{"formula": "W", "sg": "Im-3m", "xc": "vdW-DF2", "electronic DOS in a window of about ±0.2 eV centered on the Fermi energy [states/eV per atom]": 0.492, "mean Fermi speed [10⁵ m/s]": 7.483, "G_VRH [GPa]": 129.7, "Hill Young's modulus E_H [GPa]": 335.1, "elastic stiffness constant C11 [GPa]": 448.7, "elastic stiffness constant C12 [GPa]": 177.9, "observed": "shear modulus 150 GPa (soft), Young's modulus 407 GPa (wire), C11 522 GPa, C12 206 GPa (single crystal)"}
{"formula": "Nb6V", "sg": "C2/m", "xc": "LDA", "electronic DOS in a window of about ±0.2 eV centered on the Fermi energy [states/eV per atom]": 1.583}
{"formula": "Ba2In5Al3", "sg": "P-4m2", "case": "+1.5% biaxial strain in the (001) plane", "xc": "LAK", "remark": "doubtful", "electronic DOS in a window of about ±0.2 eV centered on the Fermi energy [states/eV per atom]": 0.308}
{"formula": "Sc4SnSbTe2", "sg": "P2/m", "case": "on the lattice of Sc4SnAsTe2", "xc": "HSE06", "electronic DOS in a window of about ±0.2 eV centered on the Fermi energy [states/eV per atom]": 0.264}
{"formula": "V2Os", "sg": "P-3m1", "xc": "r2SCAN", "electronic DOS in a window of about ±0.2 eV centered on the Fermi energy [states/eV per atom]": 0.590, "mean Fermi speed [10⁵ m/s]": 4.938}
{"formula": "FeCo2Rh", "sg": "C2/m", "xc": "r2SCAN", "electronic DOS in a window of about ±0.2 eV centered on the Fermi energy [states/eV per atom]": 0.718, "mean Fermi speed [10⁵ m/s]": 3.753, "spin polarisation near the Fermi level [%]": -62.63, "largest on-site spin moment [μB]": 3.117}
{"formula": "TiAl2", "sg": "Cmcm", "xc": "LDA", "electronic DOS in a window of about ±0.2 eV centered on the Fermi energy [states/eV per atom]": 0.734}
{"formula": "Mo4Co3Cu3", "sg": "P3m1", "xc": "r2SCAN", "electronic DOS in a window of about ±0.2 eV centered on the Fermi energy [states/eV per atom]": 0.708, "spin polarisation near the Fermi level [%]": -8.00, "largest on-site spin moment [μB]": 2.005}
{"formula": "rock salt TiC", "sg": "Fm-3m", "case": "+1% uniaxial strain along [110], other dimensions held", "xc": "r2SCAN", "electronic DOS in a window of about ±0.2 eV centered on the Fermi energy [states/eV per atom]": 0.128, "total energy per atom referenced to zero strain [meV atom⁻¹]": 1.478, "uniaxial stress (+ tensile, − compressive) [GPa]": 4.931}
{"formula": "Ti2InTe4", "sg": "P2/m", "case": "on the lattice of Zr2InTe4", "xc": "r2SCAN", "electronic DOS in a window of about ±0.2 eV centered on the Fermi energy [states/eV per atom]": 0.856, "G_VRH [GPa]": 12.94, "Hill Young's modulus E_H [GPa]": 31.24, "ν_H": 0.207, "longitudinal sound speed in the polycrystalline material [km/s]": 2.642, "polycrystalline shear wave velocity [km/s]": 1.606}
{"formula": "Ti4CrN4", "sg": "I4/m", "case": "+3.6% biaxial strain in the (001) plane", "xc": "LDA", "electronic DOS in a window of about ±0.2 eV centered on the Fermi energy [states/eV per atom]": 0.539, "spin polarisation near the Fermi level [%]": -13.16, "largest on-site spin moment [μB]": 2.073}
{"formula": "Mg2ScAs2", "sg": "P-3m1", "xc": "HSE06+D3(BJ)", "electronic DOS in a window of about ±0.2 eV centered on the Fermi energy [states/eV per atom]": 0.346}
{"formula": "Heusler Co2FeGa", "xc": "HSEsol", "electronic DOS in a window of about ±0.2 eV centered on the Fermi energy [states/eV per atom]": 0.558, "spin polarisation near the Fermi level [%]": -53.84, "G_VRH [GPa]": 57.63, "Hill Young's modulus E_H [GPa]": 151.7, "elastic stiffness constant C11 [GPa]": 214.3, "elastic stiffness constant C12 [GPa]": 99.23}
{"formula": "PuNi5", "sg": "P6/mmm", "case": "+1% biaxial strain in the (0001) plane", "xc": "r2SCAN", "electronic DOS in a window of about ±0.2 eV centered on the Fermi energy [states/eV per atom]": 1.037, "spin polarisation near the Fermi level [%]": -4.48, "largest on-site spin moment [μB]": 4.735}
{"formula": "BaIrSiO6", "sg": "P312", "xc": "revTPSS", "electronic DOS in a window of about ±0.2 eV centered on the Fermi energy [states/eV per atom]": 0.424, "spin polarisation near the Fermi level [%]": 30.15, "largest on-site spin moment [μB]": 1.261}
{"formula": "CaPtGe2", "sg": "R-3m", "case": "on the lattice of BaPtGe2", "xc": "vdW-DF3-opt1", "electronic DOS in a window of about ±0.2 eV centered on the Fermi energy [states/eV per atom]": 0.321, "mean Fermi speed [10⁵ m/s]": 7.166}
{"formula": "W3Mo2N5", "sg": "Cm", "case": "+1% biaxial strain in the (001) plane", "xc": "PBEsol", "electronic DOS in a window of about ±0.2 eV centered on the Fermi energy [states/eV per atom]": 0.520, "total energy per atom referenced to zero strain [meV atom⁻¹]": 3.955, "mean in-plane stress σ_∥ (positive = tensile) [GPa]": 6.550}
{"formula": "Ge3SiC2", "sg": "Cm", "case": "at 2.5 GPa", "xc": "GFN1-xTB (tight binding)", "electronic DOS in a window of about ±0.2 eV centered on the Fermi energy [states/eV per atom]": 0.064}
{"formula": "V2IrNi2Si4", "sg": "P3m1", "xc": "PBEsol", "electronic DOS in a window of about ±0.2 eV centered on the Fermi energy [states/eV per atom]": 0.541, "spin polarisation near the Fermi level [%]": 36.09, "largest on-site spin moment [μB]": 0.621}
{"formula": "Rb2CuNiCl6", "sg": "P-3m1", "xc": "TM", "electronic DOS in a window of about ±0.2 eV centered on the Fermi energy [states/eV per atom]": 0.474, "spin polarisation near the Fermi level [%]": -98.98, "largest on-site spin moment [μB]": 1.534}
{"formula": "NbPt", "sg": "Pmma", "xc": "HSE06", "electronic DOS in a window of about ±0.2 eV centered on the Fermi energy [states/eV per atom]": 0.566, "mean Fermi speed [10⁵ m/s]": 6.162}
{"formula": "Ti2Ta2Nb2C3", "sg": "C2/m", "case": "+0.75% biaxial strain in the (001) plane", "xc": "LAK", "electronic DOS in a window of about ±0.2 eV centered on the Fermi energy [states/eV per atom]": 0.437}
{"formula": "HfV2N2", "sg": "Immm", "case": "on the lattice of HfTi2N2", "xc": "r²SCAN+SOC", "electronic DOS in a window of about ±0.2 eV centered on the Fermi energy [states/eV per atom]": 0.756}
{"formula": "CoPtAg2Al4", "sg": "P4mm", "xc": "PBEsol", "electronic DOS in a window of about ±0.2 eV centered on the Fermi energy [states/eV per atom]": 0.319, "spin polarisation near the Fermi level [%]": -1.68, "largest on-site spin moment [μB]": 0.611}
{"formula": "YZn2Ga", "sg": "Cmcm", "xc": "WC", "electronic DOS in a window of about ±0.2 eV centered on the Fermi energy [states/eV per atom]": 0.302}
{"formula": "Nb3V3Fe2", "sg": "Fmmm", "case": "Fmmm order with 75% unlike pairs", "xc": "PBEsol", "electronic DOS in a window of about ±0.2 eV centered on the Fermi energy [states/eV per atom]": 0.711}
{"formula": "Ni2CuIn4", "sg": "R-3m", "xc": "LDA", "electronic DOS in a window of about ±0.2 eV centered on the Fermi energy [states/eV per atom]": 0.524}
{"formula": "Ti2MoRh", "sg": "Fm-3m", "xc": "HSE06", "electronic DOS in a window of about ±0.2 eV centered on the Fermi energy [states/eV per atom]": 0.597, "mean Fermi speed [10⁵ m/s]": 4.924}
{"formula": "Fe2SnSi", "sg": "P4/mmm", "case": "on the lattice of Fe2GaSi", "xc": "MS-B86bl", "electronic DOS in a window of about ±0.2 eV centered on the Fermi energy [states/eV per atom]": 0.221, "mean Fermi speed [10⁵ m/s]": 4.252}
{"formula": "Ti2VAu", "sg": "P4/mmm", "xc": "r2SCAN", "electronic DOS in a window of about ±0.2 eV centered on the Fermi energy [states/eV per atom]": 1.026, "mean Fermi speed [10⁵ m/s]": 3.214, "total energy with respect to the P42/mmc structure [meV atom⁻¹]": 20.65}
{"formula": "SnCdSe2", "sg": "P4/mmm", "xc": "LDA", "electronic DOS in a window of about ±0.2 eV centered on the Fermi energy [states/eV per atom]": 0.207, "mean Fermi speed [10⁵ m/s]": 7.177}
{"formula": "WCu5", "sg": "Amm2", "case": "-3% biaxial strain in the (100) plane", "xc": "EV93", "electronic DOS in a window of about ±0.2 eV centered on the Fermi energy [states/eV per atom]": 0.523}